Calculated properties

According to r²SCAN+rVV10, ScNaTe$_{2}$ in R-3m has a shear elastic modulus of 24 GPa and an elastic modulus of 59 GPa.

At the r²SCAN+rVV10 level, RaAg2GeS4 in Ama2 shows a shear elastic modulus of 17 GPa and an elastic modulus of 47 GPa.

According to r²SCAN+rVV10, Cu$_{3}$Li$_{3}$P$_{2}$Se$_{8}$ in I-43m has a shear elastic modulus of 18 GPa and an elastic modulus of 48 GPa.

According to r²SCAN+rVV10, Sc5Zr4N10 in C2/m has a shear elastic modulus of 154 GPa and an elastic modulus of 374 GPa.

At the r2SCAN level, Al$_{4}$InNa$_{3}$K$_{2}$Rb$_{6}$F$_{24}$ in R3m shows a shear elastic modulus of 23 GPa and an elastic modulus of 60 GPa.

According to r²SCAN+U, CuCo$_{7}$TeO$_{32}$S$_{7}$ in P1 has a shear elastic modulus of 36 GPa and an elastic modulus of 93 GPa.

At the r2SCAN level, α-molybdenum digermanide shows a shear elastic modulus of 124 GPa and an elastic modulus of 301 GPa.

According to r2SCAN, cadmium pyroborate (Cd$_{2}$B$_{2}$O$_{5}$) in P-1 has a shear elastic modulus of 33 GPa and an elastic modulus of 90 GPa.

According to r2SCAN, Hf2AlN MAX phase in P63/mmc has a shear elastic modulus of 121 GPa and an elastic modulus of 291 GPa.

At the r2SCAN level, BaSiN$_{2}$ in Cmce shows a shear elastic modulus of 41 GPa and an elastic modulus of 108 GPa.

According to r²SCAN+rVV10, GdSb$_{18}$As$_{5}$S$_{36}$ in P1 has a shear elastic modulus of 17 GPa and an elastic modulus of 42 GPa.

At the r2SCAN level, Mg2WMo5Se8 in P1 shows a shear elastic modulus of 35 GPa and an elastic modulus of 89 GPa.

At the r2SCAN level, Al$_{3}$Si$_{7}$C$_{8}$N$_{2}$ in P-4m2 shows a shear elastic modulus of 167 GPa and an elastic modulus of 398 GPa.

At the r2SCAN level, Cu2ZnO2 in P3121 shows a shear elastic modulus of 25 GPa and an elastic modulus of 69 GPa.

At the r²SCAN+rVV10 level, NH$_{4}$GeCl$_{3}$ in Pna2$_{1}$ shows a shear elastic modulus of 5 GPa and an elastic modulus of 13 GPa.

At the r²SCAN+rVV10 level, In2HfTe4 in P-3m1 shows a shear elastic modulus of 16 GPa and an elastic modulus of 40 GPa.

According to r2SCAN, Mn$_{6}$TiGe$_{6}$ in P6/mmm has a shear elastic modulus of 99 GPa and an elastic modulus of 240 GPa.

At the r²SCAN+rVV10 level, SiTeSe in Cc shows a shear elastic modulus of 14 GPa and an elastic modulus of 36 GPa.

At the r2SCAN level, Co$_{4}$LuB$_{4}$ in P4$_{2}$/nmc shows a shear elastic modulus of 116 GPa and an elastic modulus of 301 GPa.

At the r²SCAN+rVV10 level, Ag$_{4}$Ba$_{3}$ in R-3 shows a shear elastic modulus of 7 GPa and an elastic modulus of 20 GPa.

At the r2SCAN level, Li5Cd2GaGe2O10 in P21 shows a shear elastic modulus of 40 GPa and an elastic modulus of 103 GPa.

According to r²SCAN+U, VMgSi$_{2}$O$_{6}$ in P2$_{1}$/c has a shear elastic modulus of 71 GPa and an elastic modulus of 177 GPa.

At the r2SCAN level, bismuth(III) oxide (Bi$_{2}$O$_{3}$) in P-1 shows a shear elastic modulus of 16 GPa and an elastic modulus of 41 GPa. In the lab, Bi2O3 (β (tetragonal)) shows a Young's modulus of 90 GPa (490 nm film on fused quartz, (021) oriented, nanoindentation).

At the PBEsol level, Cr$_{5}$B$_{4}$ in P4$_{2}$/mmc shows a shear elastic modulus of 220 GPa and an elastic modulus of 535 GPa.

At the r²SCAN+rVV10 level, Bi4Sb3Br21 in R3 shows a shear elastic modulus of 9 GPa and an elastic modulus of 22 GPa.

At the r²SCAN+rVV10 level, NaLi5LaSb3 in R3m shows a shear elastic modulus of 31 GPa and an elastic modulus of 74 GPa.

According to r2SCAN, LuSc2WRu4 in R-3m has a shear elastic modulus of 93 GPa and an elastic modulus of 238 GPa.

At the r2SCAN level, Co$_{3}$Y$_{2}$Si$_{6}$ in P-3m1 shows a shear elastic modulus of 83 GPa and an elastic modulus of 209 GPa.

At the r2SCAN level, Al$_{5}$La$_{3}$O$_{12}$ garnet shows a shear elastic modulus of 95 GPa and an elastic modulus of 240 GPa.

At the r2SCAN level, Ni$_{11}$Zr$_{36}$YN$_{12}$ in Pmm2 shows a shear elastic modulus of 79 GPa and an elastic modulus of 203 GPa.

According to r2SCAN, BiPbYLa in Cmcm has a shear elastic modulus of 26 GPa and an elastic modulus of 67 GPa.

According to r2SCAN, PaBO$_{4}$ in I4$_{1}$/a has a shear elastic modulus of 54 GPa and an elastic modulus of 150 GPa.